At the r2SCAN+rVV10 level, a surface Ru atom (bonded to 9 Ru, and to F of the adsorbate; level with the adsorbate-free surface's top heavy atom; one of 2 alike) beside intact adsorbed hexafluorobutadiene on clean Ru(0001) (coverage = 0.99/nm2) shows a minimum Ru–Ru bond length of 2.56 angstrom, a longest Ru–Ru bond length of 2.76 angstrom and a length of the Ru-F bond to the adsorbed species of 2.41 angstrom.

At the PBEsol ΔSCF on r2SCAN geometries level, a scandium-on-aluminum substitution (ScAl) in wurtzite aluminum nitride [P63mc] (charge 0, atom: N with 3 Al at 1.86 to 1.88 Å and 1 Sc at 2.04 Å, 2.0 Å from the defect) (remark: such values missed their lab check) shows a ΔEB(N 1s) relative to the perfect crystal of -0.36 eV.

At the PBE0-D3(BJ)//ωB97X-D3(BJ) level, gaseous SbCl2Br (name: bromodichloroantimony) (remark: not checked against measurements) shows a vertical ionisation energy (VIE) of 10.20 eV, an IE_ad of 9.98 eV, an EA (vertical) of 0.60 eV, an EA_adiab of 1.95 eV and a first VDE of the corresponding monoanion of 3.59 eV.

According to PBEsol on HSE06 geometries, substitutional platinum (PtSi) in c-silicon (charge -1, spin 1/2, about C1 symmetry, nucleus: Si with 1 Pt at 2.32 Å and 3 Si at 2.34 to 2.40 Å, 2.32 Å from the atom with the most spin) (remark: not the lowest state that a search found; the ground state is unsure) has a spin-up minus spin-down electron count in the atom's Voronoi cell of 0.079 electrons.

According to rev-vdW-DF2//r2SCAN+rVV10, the etch reaction Cu(s) + HI(g) + PMe3(g) → CuI(PMe3)(g) + 0.5 H2(g) of bulk Cu [Fm-3m] (remark: only r2SCAN+rVV10 has a lab check's verdict) has a net reaction energy per atom removed of -0.54 eV.

At the scalar-relativistic r2SCAN level, a neutral B atom interacting with a neutral Al atom in vacuum (state: lowest found, energy reference: free atoms) (remark: not checked against measurements) shows a pair potential V(r) at r = 0.3 Å of 745.9 eV, a pair potential V(r) at r = 0.35 Å of 531.8 eV, a pair potential V(r) at r = 0.4 Å of 384.2 eV, a pair potential V(r) at r = 0.45 Å of 281.4 eV, a pair potential V(r) at r = 0.5 Å of 209.3 eV and a pair potential V(r) at r = 0.6 Å of 121.5 eV.

At the LAK + defect scattering theory level, a gallium-on-cobalt substitution (GaCo) in cobalt monosilicide [P213] (remark: not checked against measurements; only the initial slope, as a whole at.% may add far less; may not be converged with the cell's size) shows a residual resistivity increase per at.% of defects, dilute limit of 1990 μΩ cm per at.%.

According to scalar-relativistic CCSD(T), a neutral Li atom interacting with a neutral Nb atom in vacuum (state: lowest found, energy reference: free atoms) (remark: not checked against measurements) has a pair potential V(r) at r = 0.35 Å of 780.8 eV, a pair potential V(r) at r = 0.4 Å of 559.5 eV, a pair potential V(r) at r = 0.45 Å of 406.4 eV, a pair potential V(r) at r = 0.5 Å of 300.3 eV, a pair potential V(r) at r = 0.6 Å of 172.8 eV and a pair potential V(r) at r = 0.7 Å of 105.8 eV.

At the optB88-vdW//rev-vdW-DF2 level, the reaction HCl* → Cl* + H* on Al-terminated θ-CuAl2(001) precovered with 5.5 Cl per nm² (1.46 nm² cell) (remark: not checked against measurements; an adsorbed state may be short-lived) shows a reaction energy with each species adsorbed separately of -0.88 eV.

According to r2SCAN on r2SCAN+rVV10 geometries, a surface Ge atom (bonded to 2 H and 2 Si; 0.1 Å above the adsorbate-free surface's top heavy atom) beside reacted F2 (split into 2 × F (on Si)) on (2×1)-reconstructed Si0.5Ge0.5(100) with each dimer atom capped by a single H (coverage = 0.82/nm2) (remark: one random arrangement of the alloy; other products may be lower) has a ground-state partial charge on Ge from Bader analysis of 0.39 e and a Bader charge on Ge in the core-hole state, including the charge of the hole of -0.04 e.

At the LAK on r2SCAN geometries level, an O atom (bonded to 3 In and 1 Ga; 3.17 Å from the defect) at an O vacancy holding one H (charge -1; as H on metal; the missing O was bonded to 2 In and 1 Ga; nearest metals In at 1.9 Å, In at 2.1 Å, Ga at 2.9 Å, In at 3.1 Å and Ga at 3.2 Å) in amorphous indium gallium zinc oxide with an atomic ratio of In:Ga:Zn = 4:2:3 (remark: such values missed their lab check; a learned potential made the glass; it may ionize in a larger cell; metals trap two of the electrons, and in HSE06 such forms are almost never as stable as charge +1; includes a lasting rearrangement of the glass; the sign means little, as η is near 1) shows a C_Q (e²qQ/h) of ¹⁷O of -3.88 MHz.

According to rev-vdW-DF2//r2SCAN+rVV10, α-quartz SiO2(0001) with 9.7 geminal silanols per nm², after adsorbing 5.6 HF per nm² (1.44 nm² cell) has an E_vac(modified) − E_vac(unmodified), each relative to the potential deep in the slab of -0.06 eV.

According to HSE06 on r2SCAN geometries, a Zn atom (bonded to 4 O at 1.91 to 2.11 Å) in amorphous InGaZnO4 cooled from the melt at 270 K/ps (pristine, quenched model 5) (remark: such values missed their lab check; a learned potential made the glass) has a ⁶⁷Zn NQCC (C_Q) of 24.6 MHz.

According to transition-state theory on r2SCAN+rVV10, the reaction [C2H5O]* + Mo(cht)(CO)3 → [C2H5O]Mo(cht)(CO)2* + CO (Mo(cht)(CO)3 = tricarbonyl(cycloheptatriene)molybdenum) at a full inhibitor layer of ethanol (bound by EtOH + OH* → C2H5O* + H2O; 5.4 per nm²) on amorphous Al2O3 with 7.2 OH per nm² (1.11 nm² cell, gas at 10 Pa) (remark: not checked against measurements; a spectator ligand has slipped on or left its metal; an unconfirmed saddle; one patch of a glass that a learned potential made; the separated products may be too high; the slab has a lower form; with estimated vibrations) has a log10 of the net rate per site in s⁻¹ at 150 °C, for this reaction in the absence of competing ones of -24.1, a log10 of the net rate per site in s⁻¹ at 250 °C, for this reaction in the absence of competing ones of -20.0 and a log10 of the net rate per site in s⁻¹ at 350 °C, for this reaction in the absence of competing ones of -17.1.

According to DFT (LDA), beryllium-doped ZrO2, monoclinic P21/c polymorph, 3.12% cation-site substitution, 1.56% of O sites vacant as compensation (+2% biaxial strain relative to the polar phase's (001) plane, lowest-energy orientation for this phase, one Zr31BeO63 SQS cell) (remark: not checked against measurements) has a pseudocubic short-axis length of 5.086 angstrom, a length of the middle pseudocubic axis of 5.135 angstrom and a maximum pseudocubic lattice parameter of 5.312 angstrom.

At the ωB97M-V/SMD//B3LYP-D4 level, the hydrolytic cleavage of the Ge–H bond in Ge(OH)3-H in liquid water (microsolvated by 3 additional waters, in pure water, associative channel) (remark: this method missed its lab check; in ωB97M-V/SMD it lies below a neighboring minimum, so is no barrier from that side) shows a first transition-state Gibbs energy referenced to infinitely separated reactants (germanium–oxygen bond formation and 2 hydrogen transfers, 25 °C) of 77.9 kJ mol⁻¹.

At the r2SCAN + Landauer transport level, the bcc W(110) / 7 atomic planes of N-terminated rock-salt TiN(111) / bcc W(110) junction (listed from the bottom up, matched at 10:9:10 surface cells, strained by up to 1.3%, close-packed rows parallel) (remark: this method missed its lab check on sharp joins of pure metals; an idealized interface) shows an area-specific resistance of 2.41 fΩ m², an average reflection probability R of 66.2 % and a Landauer conductance per unit area of 0.2750 ×10¹⁵ S/m².

According to DD-PBE0, substitutional N at the O site in a-InGaZnO with In:Ga:Zn = 2:2:1 (at an O site originally bonded to In at 2.12 Å, Zn at 2.13 Å, In at 2.19 Å, In at 2.25 Å, Fermi level at the conduction band minimum, against ½N2 and ½O2) (remark: a learned potential made the glass; not checked against measurements, and a related check on crystals missed; one site in one model) has a defect formation energy E^f[X^q] for q = +1 of 5.67 eV and a defect formation energy E^f[X^q] for q = -1 of 3.20 eV.

At the DFT (r2SCAN) level, the nitrogen self-interstitial (N_i) in beta-silicon nitride (N site (3 × Si, 1.73–1.74 Å), q = -1) (remark: such values missed their lab check) shows a N 1s XPS binding energy shift from the pristine host (initial-state approximation, one atom 2.8 Å away from the defect center) of -0.63 eV, a N 1s XPS binding energy shift from the pristine host (initial-state approximation, one atom 3.0 Å away from the defect center) of -0.35 eV, a N 1s XPS binding energy shift from the pristine host (initial-state approximation, one atom 3.2 Å away from the defect center) of -0.37 eV, a N 1s XPS binding energy shift from the pristine host (initial-state approximation, one atom 3.5 Å away from the defect center) of -0.92 eV and a N 1s XPS binding energy shift from the pristine host (initial-state approximation, one atom 4.0 Å away from the defect center) of -0.76 eV.

According to B2GP-PLYP-D3(BJ)//ωB97X-D3(BJ), the Cl-loss channel forming ReO2Cl⁻ in DEA to gaseous ReO2Cl2 (remark: not checked against measurements) has a thermochemical onset at 0 K of 0.93 eV.

According to RPBE on r2SCAN geometries, slip by 1/3[1-100] on (0001) in Re [P63/mmc] (under 2% tensile biaxial strain in the plane) (remark: not checked against measurements) has a γus (normal relaxation only) of 596 mJ/m² and a GSFE at full slip (normal relaxation only) of 198 mJ/m².

At the rev-vdW-DF2 level, the clean GaN(10-10) surface with an adsorbed Mn_4 cluster (putative global minimum, unreacted with the surface) (remark: the same calculation in r2SCAN+rVV10 missed its lab check; a much lower form may have been missed; the flat form isn't level) shows an average adatom–adatom binding energy per atom of the cluster, isolated-adatom reference (positive = attractive) of 0.38 eV, an energy to remove one atom from the cluster as an isolated adatom of 0.99 eV, an energy released per atom on forming the adsorbed cluster from free gas-phase atoms (positive if exothermic) of 2.71 eV and a fragmentation energy into adsorbed clusters of 2 and 2 atoms of 0.76 eV.

At the r2SCAN+rVV10 level, initially bare Mo(100), after adsorbing 10.1 Cl per nm² (0.79 nm² cell) (remark: r2SCAN+rVV10's magnetism here may be an artefact) shows a pre-modification mean Bader charge of surface Mo that becomes bonded to 2 added Cl of -0.10 e, a mean net atomic charge (Bader) after modification, surface Mo with 2 added Cl neighbours of 0.51 e, an average initial length of the Mo–Mo back bonds left unbroken by the modification, for surface Mo atoms that bond to 2 added Cl of 2.713 angstrom and a final mean length of surviving Mo–Mo back bonds at surface Mo coordinated by 2 added Cl of 2.847 angstrom.

According to r2SCAN+rVV10, a free-standing (111) film of 5 cation layers cut from monoclinic (P21/c) ZrO2 (with 1 × (O replaced by 2 F) on each face per 49 Å² cell) (remark: not checked against measurements) has an average Bader charge per cation in cation layer 1 from each surface, both sides averaged of 2.68 e, an average Bader charge per cation in cation layer 2 from each surface, both sides averaged of 2.67 e and an average Bader charge per cation in cation layer 3 from each surface, both sides averaged of 2.67 e.

According to r2SCAN on HSE06 geometries, a vacancy on the hafnium sublattice (VHf) in hafnon (hafnium silicate) (charge -3, spin 1/2, about Cs symmetry, nucleus: O with 1 Si at 1.63 Å and 2 Hf at 2.11 to 2.31 Å, 2.84 Å from the atom with the most spin, mean of 2 alike) (remark: this charge is never the stable one; in a test radical the isotropic part was over 25% off the all-electron value) has a ¹⁷O isotropic hyperfine coupling constant of -4.72 MHz and a ¹⁷O dipolar hyperfine coupling T (A∥ = a_iso + 2T) of -4.38 MHz.

According to PBE0-D3(BJ) on r2SCAN+rVV10 geometries, the reaction B-O + NH3 → B-NH2 + H-O of one molecule with one B-O bond in borosilicate glass with four B to 15 Si (modelled as Si30B8O72) (at one 1.36 Å bond picked as typical, with the attacked B bonded to 3 O, and the leaving O to 1 B and 1 Si at an angle of 143° to the bond) (remark: barely checked against measurements; the glass is a bond-switching model; probably about 0.2 eV too low, to judge by coupled cluster on molecules) has a barrier height ΔE‡ relative to the infinitely separated molecule and glass of 0.78 eV and an Ea (from the molecule's lowest state next to the bond) of 1.60 eV.

At the a mean-field microkinetic model on r2SCAN+rVV10//rev-vdW-DF2 (worse than guessing on published processes) level, thermal ALD of Ir on Ir(111) from Ir(MeCp)(chd), then H2O (doses: 10 Pa for 2 s then 100 Pa for 10 s, with 5 s purges, chd: 1,3-cyclohexadiene) (remark: this model missed its lab check; the model has no sink for the precursor's carbon, so any that stays limits growth; no growth of Ir, with solid C favoured; that may be false, as this functional puts deposition too far uphill) shows a net per-cycle Ir growth at 200 °C of 0.00 atoms/nm².

At the hybrid DFT (HSE06) level, a titanium-on-aluminum substitution (TiAl) in ordered In0.75Al0.25As [P-43m] (ordered alloy) (remark: this method missed its lab check on levels) shows a ZPL energy for electron capture by the +1 charge state of 0.56 eV, a relaxation energy for electron capture in charge state +1 of 0.16 eV, a mean energy of the phonons coupled to electron capture by a center of charge +1 of 25 meV, a Huang–Rhys factor (lower bound) for electron capture in the +1 charge state of 6.4, a classical NMP barrier (e⁻ capture, initial charge state +1) of 0.25 eV and an emission peak energy for radiative electron capture in charge state +1 of 0.40 eV.

At the r2SCAN-D4//ωB97X-D3(BJ) level, the gas-phase electron-impact dissociative ionization InF2I + e⁻ → F⁺ + InFI + 2e⁻ (remark: not checked against measurements) shows a thermochemical onset at 0 K of 21.87 eV.

According to scalar-relativistic ωB97M-V, a neutral Be atom interacting with a neutral S atom in vacuum (unrestricted formalism, lowest electronic state obtained) (remark: unlike r2SCAN's) has a twice the total spin projection (2S_z) at 0.07 Å of 0.00.

According to DFT (r2SCAN), a vacancy on the titanium sublattice neighboring an interstitial hydrogen atom (V_Ti–H_i) in tetragonal strontium titanate (net charge -3 e) has an O Bader charge (one atom, 1.5 Å from the defect center) of -1.43 e, an O Bader charge (one atom, 2.0 Å from the defect center) of -1.23 e, an O Bader charge (one atom, 2.1 Å from the defect center) of -1.23 e, an O Bader charge (mean of 2 atoms, 2.2 Å from defect centre) of -1.23 e, an O Bader charge (one atom, 2.6 Å from the defect center) of -1.22 e and a Sr Bader charge (mean of 2 atoms, 3.0 Å from defect centre) of 1.62 e.

At the r2SCAN+rVV10 level, Mg-Ti co-doped wurtzite AlN with 8.33% Mg and 8.33% Ti on the cation sites (film orientation (0001), +2% biaxial strain, Al40Mg4Ti4N48 simulation cell, one quasi-random structure) shows a cell volume normalized per cation site of 21.86 Å3, a lattice constant ratio (c/a) of 1.526, a ū (cell-averaged internal parameter) of 0.3922 and a (σxx + σyy)/2 with z along the plane normal, tensile positive of 7.8 GPa.